Calculated properties

O vacancy at the 180° domain boundary on the (100) plane in polar Pca2₁ HfO2, tetragonal motif maintained across the boundary, polar layers not offset, defect with charge +2 at (0.25, 0.75, 0.25) in the paraelectric parent cell, O site in 3-fold coordination, 51 Å² of boundary per defect, boundary motion via O ions shifting inside their own cation tetrahedra by LDA on r2SCAN+rVV10 geometries (remark: not checked against measurements; the defect changes its form as the wall passes; a layer can be half reversed, so the wall's places are only nominal; the wall slides freely from some places; the fixed cell favours places midway through a step; depends on the cell's width; a well on the path isn't counted; uncorrected for its images' field, which can attract the wall) -> overall energy barrier for the domain wall to pass the defect, easier direction 0.965 eV, highest overall energy barrier for domain-wall motion past the defect in the harder direction 0.972 eV